Computed values

reactant complex of the gas-phase reaction MoO2(acac)2 + cyclo[NHSiH2NHSiH2] → MoO2(NHSiH2NHSiH2OC(CH3)(CHC(O)(CH3)))(acac), singlet; second reactant: a molecular model of a silazane ring of two Si; surface modeled: silicon nitride; acac: acetylacetonate | PW6B95-D3(BJ)//ωB97X-D3(BJ) (remark: not checked against measurements; a structure keeps a stray imaginary mode) | enthalpy at 298 K relative to the separated reactants -36.1 kJ/mol
ordered Sc0.125Al0.875N [Cm], point defect B_N, ordered alloy, Wyckoff position 2a, coordinated by 4 Al at an average distance of 1.94 Å | HSE06 (remark: a charge may not be stable; the host's gap may be too narrow) | transition level above valence band (+5/+4) 1.00 eV | transition level below conduction band (+5/+4) 4.35 eV
cubic Y2O3 [Ia-3], Fe on Y's site, in its lowest form at each charge | HSE06 (remark: not checked against measurements) | transition level above valence band (0/-1) 3.34 eV | pressure coefficient of the transition level's height above the valence band (0/-1) 46 meV/GPa | pressure coefficient of the transition level's depth below the conduction band (0/-1) -17 meV/GPa
interstitial hydrogen beneath the stepped Ru(10-15) surface, 10 H adatoms per cell (9.9 nm⁻²), the most weakly bound one moved to its preferred site between 2.15 and 4.3 Å deep while the rest remain adsorbed | r2SCAN+rVV10 on rescaled rev-vdW-DF2 geometries (remark: the same calculation in rev-vdW-DF2 missed its lab check on pure metals) | energy relative to H on the surface 0.77 eV
baddeleyite (ZrO2), (Nb_Zr–F_O) defect complex, charge 0, spin 1, on the O site with 3 Zr at a mean 2.09 Å, about C1 symmetry, nucleus: Nb with 6 O at 2.09 to 2.28 Å and 1 F at 2.22 Å, part of the defect and with the most spin | HSE06 (remark: transition-metal guests' couplings missed their lab check; much of the isotropic part may be the PAW potential's error; the PAW potential put a test molecule's isotropic part far off; the orbital term is left out, and may be large) | principal ⁹³Nb hyperfine value (smallest in size) -223 MHz | principal ⁹³Nb hyperfine value (middle in size) -274 MHz | principal ⁹³Nb hyperfine value (largest in size) -325 MHz | core-polarization part of the isotropic ⁹³Nb hyperfine coupling -44.4 MHz
an extra Ti atom in amorphous Al2O3, charge +3, mean over cells | r2SCAN+rVV10 on r2SCAN geometries (remark: not checked against measurements; a learned potential made the glass; a lower path may be missing) | barrier to migrate 10 Å from its lowest site 4.22 eV
CF4 on the 2×1 reconstructed Ge(100) surface terminated by one H per dimer atom, associative (non-dissociative) adsorption at 0.78 nm⁻² | r2SCAN+rVV10 | deformation energy of the surface 0.00 eV | deformation energy of the adsorbate 0.00 eV | interaction energy of the deformed adsorbate and surface -0.19 eV | nonlocal dispersion term of the adsorption energy -0.15 eV | zero-point energy change on adsorption 0.01 eV | highest harmonic wavenumber of the adsorbate 1233 cm-1
β-Si3N4(0001) with 6.0 NH2/nm² and 6.0 NH/nm², band of the Si-Cl stretch of Cl bonded to Si (one mode per cell) at the reacting site after the step N-H* + SiMe3Cl → N-SiMe2Cl* + CH4, supercell cross-section 1.5 nm² | HSE06-D3(BJ) (remark: such values missed their lab check in r2SCAN+rVV10; the product may have lower forms; less sure, as it couples to atoms that were held) | harmonic wavenumber 466 cm-1
amorphous In-Ga-Zn oxide (In:Ga:Zn = 3:2:1), Ga atom (with a share of the trapped electrons; neighbours O at 1.85, 1.88 and 1.98 Å; nearest metal In at 2.88 Å; 1.82 Å from the defect) at an O vacancy (charge 0; the missing O was bonded to 1 In and 2 Ga; nearest metals In at 1.7 Å, Ga at 1.8 Å, Ga at 2.6 Å, Ga at 3.1 Å and In at 3.8 Å) | LAK on r2SCAN geometries (remark: such values missed their lab check; a learned potential made the glass) | quadrupole coupling C_Q of ⁷¹Ga 24.6 MHz | field-gradient asymmetry η 0.81
amorphous indium-zinc oxide (1:3 In:Zn), O atom (bonded to 1 In and 3 Zn; to 1 In and 4 Zn without the defect; 2.58 Å from the defect) at an O vacancy (charge 0; the missing O was bonded to 2 In and 1 Zn; nearest metals Zn at 1.2 Å, In at 1.9 Å, In at 2.1 Å, Zn at 3.2 Å and Zn at 3.4 Å) | r2SCAN (remark: not checked against measurements; a learned potential made the glass; with the core hole its sign may differ) | initial-state O 1s binding-energy shift (relative to its element's mean in the defect-free film) 0.53 eV | initial-state O 1s binding-energy shift (relative to the same atom without the defect) 0.41 eV
Ni48Al12C40 with an amorphous structure, melt-and-quench method | PBEsol (remark: some light atoms bonded to each other; not fully relaxed; a learned potential made the glass) | density of states at the Fermi level 0.41 states/(eV atom)
amorphous indium-zinc oxide (2:1 In:Zn), O atom (neighbours Zn at 2.05 Å (which has 4 O), In at 2.10 Å (5 O), In at 2.22 Å (7 O), In at 2.24 Å (5 O); 3.9 Å from the defect) at an O vacancy holding one H (charge +1; as H on metal; the missing O was bonded to 4 In and 1 Zn; nearest metals Zn at 2.1 Å, In at 2.3 Å, In at 2.3 Å, In at 2.5 Å and In at 2.7 Å) | HSE06 on r2SCAN geometries (remark: such values missed their lab check; a learned potential made the glass) | quadrupole coupling C_Q of ¹⁷O 0.83 MHz | field-gradient asymmetry η 0.33
Al2Au [Fm-3m], point defect Hf_Al, rich limits from the elemental reference phases or the onset of spontaneous vacancy formation, neglecting secondary compound phases | RPBE on r2SCAN geometries (remark: not checked against measurements) | solution energy (Au-rich, Hf from bulk Hf) 0.05 eV | solution energy (Al-rich, Hf from bulk Hf) 0.68 eV
hydroxylated monoclinic HfO2(001), with 7.6 bridging OH per nm², band of the Hf-Cl stretch of Cl bonded to two Hf (one mode per cell) at the reacting site after the step O-H* + HfCl4 → O-HfCl3* + HCl, 1.1 nm² cell | r2SCAN+rVV10 (remark: not checked against measurements; the product may have lower forms; less sure, as it couples to atoms that were held) | infrared intensity (per cell, field normal to the surface) 3.1 km/mol
reaction MoCp(CO)2(NO)* → Mo(CO)2(NO)* + (Cp)* on Mo(110) precovered with 9.1 CO per nm², cell cross-section 1.75 nm^2 | optB88-vdW//rev-vdW-DF2 (remark: the same calculation in rev-vdW-DF2 missed its lab check on clean surfaces' barriers; an adsorbed state may be short-lived; a lower path may have been missed; only an estimate, as no saddle converged) | activation barrier from the adsorbed reactant 4.56 eV
Ru2Al3 [I4/mmm], Ge migration by the vacancy mechanism, starting from Ge on Ru's site and a vacancy of Ru, whose lowest pair has Ge moved to Al's site | r2SCAN (remark: not checked against measurements; an upper bound; activation energies built on it missed their lab check) | migration barrier (within the (001) plane) 3.40 eV | upper bound on the migration barrier (in all three dimensions) 6.38 eV | top of the highest hop in which the guest moves (above the lowest guest-vacancy pair) 2.50 eV
GaP, point defect As_i, q = -1, no scattering by free electrons or holes | r2SCAN + T-matrix and Boltzmann transport (remark: this method missed its lab check on dopants that give free carriers; the defect's scattering is probably a little low; rough, as it's largely extrapolated to long waves) | lattice thermal conductivity at 300 K (1e21 defects/cm³) 8.06 W/(m K)
hydrogen-covered germanium (001) 2×1 surface, reaction SiH4(g) + H* → SiH3* + H2(g) (exchange with a surface group; the molecule's Si atom gives one of its own H atoms to the leaving group, and takes the surface's) at a surface Sn atom next to Ge, periodic surface cell, 2.56 nm² | transition-state theory on HSE06-D3(BJ)//r2SCAN+rVV10 (remark: not checked against measurements; a lower path may exist) | log10 of the rate of crossing the barrier in s⁻¹ (from the gas at 1 Torr, per free site, 300 °C) -13.4 | log10 of the rate of crossing the barrier in s⁻¹ (from the gas at 1 Torr, per free site, 400 °C) -10.5 | log10 of the rate of crossing the barrier in s⁻¹ (from the gas at 1 Torr, per free site, 500 °C) -8.4 | log10 of the rate constant of crossing the barrier in s⁻¹ (from the adsorbed state, 300 °C) -6.7 | log10 of the rate constant of crossing the barrier in s⁻¹ (from the adsorbed state, 400 °C) -3.6 | log10 of the rate constant of crossing the barrier in s⁻¹ (from the adsorbed state, 500 °C) -1.3
gas-phase dissociation Fe(cod) → Fe + cod, cod: 1,5-cyclooctadiene | r2SCAN-D4//ωB97X-D3(BJ) (remark: not checked against measurements) | bond dissociation energy at 0 K 1.91 eV
reaction Co(iPr-dad)2* → Co(CH3CH(CH3)NCHCNCH(CH3)CH3)(iPr-dad)* + H* on Si-terminated CoSi2(111) precovered with 5.4 Cl per nm², 1.49 nm² cell, iPr-dad: 1,4-diisopropyl-1,4-diazabutadiene | rev-vdW-DF2 (remark: this method missed its lab check on clean surfaces' barriers; the barrier may be too high, as the path starts above the reactants' lowest state; any barrier to entering the layer is left out) | energy of the transition state relative to the gas-phase reactant -1.05 eV
gas-phase ligand exchange PtH2(MeCp)(CH3) + AlH3 → PtH3(MeCp) + AlH2(CH3) | PBE0-D3(BJ)//ωB97X-D3(BJ) (remark: not checked against measurements) | reaction enthalpy at 298 K -68.3 kJ/mol
alpha-Al2O3 [R-3c], Zr on Al's site next to interstitial H, charge +1, spin 1/2, about C1 symmetry, nucleus: O with 3 Al at 1.85 to 1.98 Å, 1 Zr at 2.01 Å and 1 H at 2.07 Å, 2.07 Å from the atom with the most spin, mean of 2 alike | HSE06 (remark: this charge is never the stable one) | net p spin on the atom (in its PAW sphere) 0.029 electrons
amorphous indium-zinc oxide (1:2 In:Zn), Zn atom (bonded to 4 O; 3.99 Å from the defect) at an O vacancy holding two H (charge +2; as one H on metal and a hydroxyl; the missing O was bonded to 1 In and 3 Zn; nearest metals Zn at 1.7 Å, In at 1.9 Å, Zn at 2.2 Å, Zn at 2.7 Å and In at 3.3 Å) | LAK on r2SCAN geometries (remark: such values missed their lab check; a learned potential made the glass) | quadrupole coupling C_Q of ⁶⁷Zn 21.3 MHz
protonolysis reaction Ga(C2H5)2(CH3O)(g) + CH3OH(g) → Ga(C2H5)(CH3O)2(g) + C2H6(g) | ωB97M-V//ωB97X-D3(BJ) | Eckart tunneling factor at the highest transition state (100 °C) 4.2 | Eckart tunneling factor at the highest transition state (200 °C) 2.3 | Eckart tunneling factor at the highest transition state (300 °C) 1.7 | Eckart tunneling factor at the highest transition state (400 °C) 1.5
an extra Bi atom in amorphous Ni50Ta50, relaxed from the largest voids, mean over sites | RPBE on r2SCAN geometries (remark: the same calculation in r2SCAN missed its lab check; a learned potential made the glass; single hops understate the barrier to diffusion) | barrier of the easiest single hop 1.48 eV
clean (101) facet of anatase-phase TiO2, ordered monolayer of the phosphonic acid C7H9O3P (R-PO(OH)2 → RPO3H* + H*, R = benzyl, H* on a surface anion), molecular coverage 2.58 nm⁻², 1 per periodic cell | rev-vdW-DF2 (remark: this kind of calculation missed its lab check; protons moved, so the layer isn't quite the equation's product) | monolayer thickness (from the uncoated surface's top atom to the molecules', not counting H) 5.4 Å
a free-standing (010) film of 6 cation layers cut from polar orthorhombic (Pca21) Hf0.5Zr0.5O2, polar axis c, Hf and Zr in alternate planes, 2×1 cell, bare, doped with 1 La for Hf and 1 interstitial H per 53 Å² cell, dopants in the middle layers | r2SCAN on r2SCAN+rVV10 geometries (remark: not checked against measurements; the doped film is only metastable; includes a lasting rearrangement of the host) | solution energy (taking up hexagonal La2O3 and H2O and giving off monoclinic HfO2) -0.400 eV per La | magnitude of the change on doping in the vacuum-level step 0.43 eV
bixbyite In2O3 [Ia-3], (Zn_In–N_O) defect complex, charge -1, spin 1/2, on the In site with 6 O at a mean 2.19 Å, about C1 symmetry, nucleus: Zn with 5 O at 2.01 to 2.22 Å, part of the defect, 2.63 Å from the atom with the most spin | HSE06 (remark: the isotropic part lacks core polarization) | principal ⁶⁷Zn hyperfine value (smallest in size) -9.19 MHz | principal ⁶⁷Zn hyperfine value (middle in size) -14.4 MHz | principal ⁶⁷Zn hyperfine value (largest in size) -14.9 MHz
amorphous form of Ga2O3, Ga atom (bonded to 4 O; 3.29 Å from the defect) (the higher in shift of 2 such) at interstitial H (charge -1; as H on metal; nearest metals Ga at 1.6 Å, Ga at 1.8 Å, Ga at 3.3 Å, Ga at 3.3 Å and Ga at 3.4 Å) | r2SCAN (remark: not checked against measurements; a learned potential made the glass; usually not the lowest form at this charge; without the cell's charged background, about 0.2 eV higher per unit of positive charge; with the core hole its sign may differ) | initial-state Ga 1s binding-energy shift (relative to its element's mean in the defect-free film) 0.26 eV | initial-state Ga 1s binding-energy shift (relative to the same atom without the defect) 0.15 eV
H-passivated Si(100)-2×1 surface made up of H–Si–Si–H dimers, band of the C-C stretch of CH3 bonded to C (the 3rd highest in wavenumber of 3 such; 2 modes per cell) at the reacting site after the step Si-H* + Mo(NtBu)2(NMe2)2 → Si-Mo(NtBu)2(NMe2)* + HNMe2, supercell cross-section 1.2 nm² | PBEsol (remark: not checked against measurements; the product may have lower forms) | infrared intensity (per cell, field normal to the surface) 0.4 km/mol
•Ge≡O3 defect near the GeO2/Ge(001) interface, 3.7 Å into the amorphous GeO2 from interface 2, total charge 0, reaction: Ge-H + NH3 → Ge-NH2 + H2 | r2SCAN+rVV10 (remark: one path at one site in one model; the bonds that change differ from those named; more than one step, with one saddle converged; not checked against measurements) | energy of the transition state relative to the neutral passivated site alone and NH3 in the gas 1.07 eV
a-SiO2 surface at a coverage of 4.1 OH/nm², band of the antisymmetric C-H stretch of CH3 bonded to C (2 modes per cell) at the reacting site before the step O-H* + O-Si(nPr)Cl2* → (O)2Si(nPr)Cl* + HCl (earlier: Si(nPr)Cl3 binds at O-H and loses Cl as HCl), supercell cross-section 1.5 nm² | PBEsol (remark: not checked against measurements; one small patch, and a learned potential made the glass; rough, from few k-points) | infrared intensity (per cell, summed over both in-plane directions) 26 km/mol